Simulation summary

[r²SCANh] manganotapiolite (MnTa2O6): maximum local magnetic moment = 4.19 Bohr magnetons, volume magnetization μ0M = 0.00 T, energy of the lowest non-ferromagnetic order relative to the ferromagnetic state = -5 meV per magnetic atom
[DFT (r2SCAN)] Heusler MgNi2In(2 2 1) slab, no spin: surface energy = 1.45 J/m2
[derived from HSE06, and from the study of self-trapping (r²SCAN+rVV10, with the carrier's self-interaction removed)] orthorhombic CsTcO4 (space group Pnma): calculated Eg − STH level depth = 3.14 eV
[DD-r²SCANH with spin-orbit coupling] triclinic Te16O33 (space group P1): calculated band-gap energy = 4.77 eV
[DFT (r2SCAN)] hexagonal ThIrIn (space group P-62m): K0 = 133 GPa
[RPBE] orthorhombic CoGeAs2 (space group Cmce) (remark: on (100)): E_pzc from RPBE = -0.14 V, double-layer capacitance (RPBE) = 12.7 μF/cm²
[r²SCAN+rVV10] Cs2MgGeTe4 (space group Fddd): formation enthalpy = -0.85 eV atom⁻¹
[DFT (r2SCAN)] La2Y5Hf6N15 (space group Cm), (110) surface: surface energy = 1.84 J/m2
[r²SCAN+U] fresnoite-type Tl2V3O8: shear modulus μ = 17 GPa, modulus of elasticity = 46 GPa
[r²SCAN+rVV10] tetragonal BeGeTeO6(1 1 0) slab (space group P4_2nm) (remark: about 0.7 eV more on a face of like energy): E_vac − E_VBM (semilocal DFT) = 8.04 eV, semi-local DFT electron affinity (EA) = 5.63 eV
[DFT (LDA)] rock salt MgSe (space group Fm-3m): hydrogenic donor ionization energy ED = 16.0 meV, orbit radius of a donor electron in the hydrogenic model = 26.2 angstrom, total (electronic + ionic) dielectric constant ε0 for screening of a point charge = 17.0
[DFT-PBEsol] hexagonal SrPtSn(21-30) slab (space group P-62m): surface energy = 0.89 J/m2
[DFT (r2SCAN)] tetragonal TaW2Pd(0 0 1) slab (space group P4/nmm): surface energy = 2.02 J/m2
[DFT (r2SCAN)] orthorhombic Hf9C4N6 (space group Cmcm): mean atomic volume = 12.1 A^3/atom
[DD-RSH-CAM with spin-orbit coupling] hexagonal Mg4ZrS5 (space group P6_3/mmc): calculated band-gap energy = 0.85 eV
[r²SCAN+U] rhombohedral Mn3MoO6 (space group R-3): K0 = 135 GPa
[DFT (r2SCAN)] orthorhombic YZrRe2Os2(1 1 0) slab (space group Cmc2_1): electron work function = 3.40 eV
[r²SCAN+U] AuWSbO6 (space group C2221): formation enthalpy = -1.55 eV atom⁻¹
[DFT-PBEsol] Nb4Pt4In3Ga (space group P-43m): mean atomic volume = 19.4 A^3/atom
[DFT (r2SCAN)] tetragonal CsThIr4Ge4 (space group P4/nmm): mean atomic volume = 21.9 A^3/atom
[DFT (r2SCAN)] hexagonal YNb4S8 (space group P6_3/mmc): K0 = 76 GPa
[DFT (r2SCAN)] orthorhombic Li2CdSiSe4 (space group Pmn2_1): density = 4.06 g/cc, energy relative to competing phases = -19 meV/atom, cohesive energy Ec = 3.35 eV atom⁻¹
[DFT (r2SCAN)] tetragonal TiNb3Al8 (space group I4/mmm) (remark: the magnetic order is undecided): magnetic moment per atom = 0.03 μ_B/atom
[r²SCAN+rVV10] monoclinic Al15VTe8S16 (space group Pc): formation enthalpy = -1.00 eV atom⁻¹
[a fit to the RPA's screening (on r²SCAN's bands)] AlTe (space group C2/m): reciprocal screening length = 1.12 Å⁻¹
[the study of adsorption in HSE06+D4 (starting from r²SCAN's structures)] orthorhombic YCu3Al2(1 1 0) slab (space group Cmmm): HSE06-D4 Ead of H = -0.82 eV, HSE06-D4 Ead of N = -1.75 eV, HSE06+D4 adsorption energy difference (H minus N) = 0.93 eV
[DFT (r2SCAN)] KHg4InGa4Se6S6 (space group P1): formation enthalpy = -0.65 eV atom⁻¹
[DFT (r2SCAN)] Al24SnGe4TcO48 (space group C2): formation enthalpy = -2.94 eV atom⁻¹
[DFT (r2SCAN)] rhombohedral RbHf2TiN4 (space group R3m): calculated band-gap energy = 0.00 eV
[DFT (r2SCAN)] monoclinic TaNi5PtTe2 (space group C2/m): mean atomic volume = 15.7 A^3/atom
[DFT (r2SCAN)] monoclinic Sr2HfZrO6 (space group P2_1/c): formation enthalpy = -3.64 eV atom⁻¹
[DFT (r2SCAN)] orthorhombic Ni5Pt3(0 1 3) slab (space group Immm): electron work function = 4.59 eV